According to r2SCAN, AlGa3Ni3 (Ia-3d, no. 230) has a formation energy of -0.5 eV per atom.
At the r2SCAN level, CdF6HgK2 (P2_1/c, no. 14) shows an electronic permittivity by r2SCAN of 2.44.
According to r2SCAN+U, Ca8Mo7NbO32 (P-4, no. 81) (remark: the magnetic order is undecided) has a magnetic moment of 0.0 μB per atom.
At the HSE06 level, Al2GeMgP4 (I-4, no. 82) shows a calculated band gap of 2.0 eV.
In the lab, CoCr2O4 (Fd-3m) shows a formation enthalpy of -342.1 kcal/mol, or -2.119 eV/atom (298 K). At the r2SCAN level, spinel CoCr2O4 shows a formation energy of -2.1 eV per atom.
At the r2SCAN level, the (101) surface of Zr2OsIrSb2 (P-4m2) shows a surface energy of 1.6 J/m².
At the r2SCAN+U level, olivine-type GeMgMnO4 shows a shear modulus of 56 GPa and a Young's modulus of 146 GPa.
According to r2SCAN, the (12-30) surface of Li6Zn4Si3O13 (P63) has a surface energy of 0.9 J/m².
At the r2SCAN level, Gd4La2O9 (C2/m, no. 12) shows a bulk modulus of 136 GPa.
At the HSE06, as a correction to r2SCAN+rVV10 level, the (10-15) surface plane of Ge11Hf2O30Pb2 (P-31m, no. 162) shows an ionisation energy by HSE06 of 9.04 eV and an electron affinity by HSE06 at the most stable face of 6.48 eV.
At the r2SCAN+rVV10 level, Cd3Cl2S2 (R-3m, no. 166) shows a density of 5.10 g/cm³, an energy above competing phases of 24 meV/atom and a cohesive energy of 2.86 eV/atom.
At the r2SCAN level, Hf12K5N18 (P2/m, no. 10) shows a magnetic moment of 0.0 μB per atom.